Simulation summary

Task: estimate the HSE06 result for the (100) surface plane of Ga2SnO4 [Ama2, orthorhombic] (O termination above Ga, from the bulk band edges).
Answer: ionization energy 6.97 eV